Computed values

With r2SCAN+U+rVV10, we obtain for ZnFeI$_{4}$ in I$\bar{4}$ a DOS effective mass m$_{d}$* of the conduction band of 11 mₑ, a conduction band effective density of states N$_{c}$ at 300 K of 9.6e+20 per cm³, an energy separation to the next conduction band of the same spin of 0.11 eV, an effective mass of holes of 2.1 mₑ, a m$_{h}$* (DOS) of 3.3 mₑ and a valence band effective density of states N$_{v}$ at 300 K of 1.5e+20 per cm³.

Calculations on PtB$_{2}$S$_{4}$O$_{16}$ in P$\bar{1}$ with r2SCAN+rVV10 yield a DOS effective mass m$_{d}$* of the conduction band of 27 mₑ, a conduction band effective density of states N$_{c}$ at 300 K of 3.5e+21 per cm³, an energy difference between the first and second conduction bands of 2.25 eV, an effective mass of holes of 31 mₑ, a m$_{h}$* (DOS) of 20 mₑ and a valence band effective density of states N$_{v}$ at 300 K of 2.2e+21 per cm³.

Calculations on LiSrTeI in R-3m with r2SCAN+rVV10 yield a DOS effective mass m$_{d}$* of the conduction band of 1.5 mₑ, a conduction band effective density of states N$_{c}$ at 300 K of 4.7e+19 per cm³, an energy difference between the first and second conduction bands of 0.12 eV, an effective mass of holes of 1.5 mₑ, a m$_{h}$* (DOS) of 2.6 mₑ and a valence band effective density of states N$_{v}$ at 300 K of 1.1e+20 per cm³.

Calculations on CuCoP$_{2}$O$_{7}$ in P1 with r2SCAN+U yield a DOS effective mass m$_{d}$* of the conduction band of 12 mₑ, a conduction band effective density of states N$_{c}$ at 300 K of 1.1e+21 per cm³, an energy separation to the next conduction band of the same spin of 2.31 eV, an effective mass of holes of 7.9 mₑ, a m$_{h}$* (DOS) of 10 mₑ and a valence band effective density of states N$_{v}$ at 300 K of 8.4e+20 per cm³.